Simulation summary

## amorphous Ti16.3Ta7.7Te8O67.9
r2SCAN meta-GGA results
remark: a learned potential made the glass
static dielectric constant ε0: 25.1

## amorphous germanium-arsenic-tellurium-selenium (37 at.% Ge, 11 at.% As, 27 at.% Te and 25 at.% Se)
r2SCAN meta-GGA results
remark: a learned potential made the glass
static dielectric constant ε0: 20.1

## amorphous germanium-arsenic-selenium (19 at.% Ge, 15 at.% As and 66 at.% Se)
r2SCAN meta-GGA results
remark: a learned potential made the glass
static dielectric constant ε0: 8.62

## amorphous Sb20In17Si6Se57
r2SCAN meta-GGA results
remark: a learned potential made the glass
static dielectric constant ε0: 21.9

## amorphous Sn24Ga5.5Hf4.8O65.8
r2SCAN meta-GGA results
remark: a learned potential made the glass
static dielectric constant ε0: 15.5

## amorphous Ti15.2Nb12.1W3O69.7
r2SCAN meta-GGA results
remark: a learned potential made the glass
static dielectric constant ε0: 27.8

## amorphous germanium-arsenic-selenium-sulfur (16 at.% Ge, 37 at.% As, 30 at.% Se and 17 at.% S)
r2SCAN meta-GGA results
remark: a learned potential made the glass
static dielectric constant ε0: 9.40

## amorphous Si:H (88 at.% Si and 12 at.% H, 2.099 g/cc)
r2SCAN meta-GGA results
remark: a learned potential made the glass
static dielectric constant ε0: 13.4

## amorphous Ti12.4Nb9.5Si5.5Al5.2O67.4
r2SCAN meta-GGA results
remark: a learned potential made the glass
static dielectric constant ε0: 17.2

## amorphous Hf25.3Y12.4O48.6N13.7
r2SCAN meta-GGA results
remark: a learned potential made the glass
static dielectric constant ε0: 20.3

## amorphous Sn27Zn9.5O63.5
r2SCAN meta-GGA results
remark: a learned potential made the glass
static dielectric constant ε0: 16.0

## amorphous Si20.3Ca19.5O60.2
r2SCAN meta-GGA results
remark: a learned potential made the glass
static dielectric constant ε0: 8.44

## amorphous In18.6Zn14.9Sn7.9O58.6
r2SCAN meta-GGA results
remark: a learned potential made the glass
static dielectric constant ε0: 14.3

## amorphous Si19.5Y7.3B6.9Al4.6O50.6N11.1
r2SCAN meta-GGA results
remark: a learned potential made the glass
static dielectric constant ε0: 7.62

## amorphous Si31.6Al7.9O31.5N29
r2SCAN meta-GGA results
remark: a learned potential made the glass
static dielectric constant ε0: 6.92

## amorphous Hf24.8Ga5Nb3.7O66.4
r2SCAN meta-GGA results
remark: a learned potential made the glass
static dielectric constant ε0: 17.4

## amorphous Hf28Y7.4O59.4N5.2
r2SCAN meta-GGA results
remark: a learned potential made the glass
static dielectric constant ε0: 20.2

## amorphous Al19.4Zr17.2O63.4
r2SCAN meta-GGA results
remark: a learned potential made the glass
static dielectric constant ε0: 17.2

## amorphous Ti20.1La6.8Ga5.4Bi3.6O64
r2SCAN meta-GGA results
remark: a learned potential made the glass
static dielectric constant ε0: 27.3

## amorphous In35.3Si3.9O60.8
r2SCAN meta-GGA results
remark: a learned potential made the glass
static dielectric constant ε0: 15.9

## amorphous In62Al24Sn14 oxide
r2SCAN meta-GGA results
remark: a learned potential made the glass
static dielectric constant ε0: 14.4

## amorphous germanium-selenium-sulfur (29 at.% Ge, 46 at.% Se and 25 at.% S)
r2SCAN meta-GGA results
remark: a learned potential made the glass
static dielectric constant ε0: 6.91

## amorphous Al29.6B10.6Zr2.1O44.5N13.3
r2SCAN meta-GGA results
remark: a learned potential made the glass
static dielectric constant ε0: 8.41

## amorphous Hf24.8Y8Mg7.2O42N18
r2SCAN meta-GGA results
remark: a learned potential made the glass
static dielectric constant ε0: 20.5

## amorphous Ta27.3Ti1.4O71.2
r2SCAN meta-GGA results
remark: a learned potential made the glass
static dielectric constant ε0: 20.0

## amorphous In25.2Zn13.4Sn3.4O58
r2SCAN meta-GGA results
remark: a learned potential made the glass
static dielectric constant ε0: 14.6

## amorphous Zr18.2La10.5Ti6.3O64.9
r2SCAN meta-GGA results
remark: a learned potential made the glass
static dielectric constant ε0: 23.3

## amorphous Zn25.2Ga10.4Si7.8O56.5
r2SCAN meta-GGA results
remark: a learned potential made the glass
static dielectric constant ε0: 10.6

## amorphous Al21.3Si12Mg5.4O61.3
r2SCAN meta-GGA results
remark: a learned potential made the glass
static dielectric constant ε0: 6.94

## amorphous Al23.2La8.9Hf8.5O47.5N11.9
r2SCAN meta-GGA results
remark: a learned potential made the glass
static dielectric constant ε0: 14.6

## amorphous Si23As18Se41Te18
r2SCAN meta-GGA results
remark: a learned potential made the glass
static dielectric constant ε0: 8.91

## glassy SiO2-TiO2 (molar ratio 95:5)
r2SCAN meta-GGA results
remark: a learned potential made the glass
static dielectric constant ε0: 3.98